Simulation summary

We ran HSE on Sb_Si (site 2 of 2) in palladium silicide Pd2Si (space group P31m, trigonal) (sublattice concentration 1/9) and found that its density of states within about 0.4 eV of the Fermi energy is 0.145 states/eV per atom.
We ran r2SCAN+rVV10 on a (100)-oriented surface of magnesium silicide Mg2Si (space group P4/nmm, tetragonal) (8.3-Å-thick slab) and found that its work function φ is 3.63 eV.
When a (110)-oriented surface of Fe-Pt-Pd compound Fe3PtPd2 (space group Pmmm, orthorhombic) (4.3-Å-thick slab) is calculated with HSE, the magnetization M is 1.87 Bohr magnetons per atom.
We ran HSEsol on a two-dimensional (2D) nanosheet of InSiTe3 and found that its VBM depth below vacuum is 5.74 eV.
In the lab, undoped SrSnO3 (Pnma) shows a band gap of 4.0 eV (approximate value). When V_O[0] (site 3 of 4) in strontium tin oxide SrSnO3 (space group C222_1, orthorhombic) (40 atoms per supercell) is calculated with GW (G0W0@r2SCAN), the computed maximum bandgap in the neighbourhood of the Fermi energy is 2.271 eV and the computed E_LUMO − E_HOMO is 2.271 eV.
We ran vdW-DF-cx on I_Te (site 1 of 3) in TiPt2Se3Te3 (space group P3m1, trigonal) (sublattice concentration 1/12) and found that its density of states within about 0.4 eV of the Fermi energy is 0.513 states/eV per atom, its spin polarization around the Fermi energy is 22.33 % and its net μ_spin per cell is 1.354 Bohr magnetons.
When Ir_Al in Ti2AlC MAX phase (12.5% Ir substitution) is calculated with r²SCAN, the density of states within about 0.4 eV of the Fermi energy is 0.496 states/eV per atom.
We ran rev-vdW-DF2 on rock-salt LaS and found that its density of states within about 0.4 eV of the Fermi energy is 0.534 states/eV per atom.
When Sb_Ca[0] in calcium platinum antimonide Ca2Pt3Sb (space group R-3m, rhombohedral) (24 atoms per supercell) is calculated with r²SCAN, the mean radial displacement of the defect's first coordination shell (positive outward) is 0.017 Å and the largest host-atom relaxation distance is 0.566 Å.
We ran LDA+U on a (0001)-oriented surface of plutonium chloride PuCl3 (space group P6_3/m, hexagonal) (8.3-Å-thick slab) and found that its maximum site-projected spin moment is 4.711 Bohr magnetons.
When Y_Ti in Ti-Ag compound Ti2Ag (space group I4/mmm, tetragonal) (sublattice concentration 1/18) is calculated with GGA-PBEsol, the density of states within about 0.4 eV of the Fermi energy is 0.772 states/eV per atom.
When the Mn-Pd-Bi compound MnPd5Bi (space group P4/mmm, tetragonal) is calculated with PBEsol+DMFT, the max. long-lived d moment (PM state) is 4.134 Bohr magnetons and the instantaneous d-shell moment (maximum over sites) is 4.207 Bohr magnetons.
When Te_Sb in BaMg2SbBi (space group P3m1, trigonal) (sublattice concentration 1/9) is calculated with HSE, the ΔE_sub is -0.13 eV.
When a neutral Al interstitial in In5Al2P4Sb3 (space group Cm) (42-atom cell, from the pure elements) is calculated with TM (remark: doubtful: it includes the strain energy of another functional's geometry), the formation enthalpy is 1.84 eV.
When the (100) surface of SrRuGe3 (space group I4mm) (13.3 Å film) is calculated with HISS (remark: doubtful: it includes the strain energy of another functional's geometry), the surface energy σ is 0.93 J m⁻².
When Na_Li[0] in sodium lithium tungsten oxide Na3LiWO5 (space group P-1, triclinic) (40-atom host supercell, chemical potentials taken from the elemental phases) is calculated with HSE, the formation enthalpy is 0.91 eV.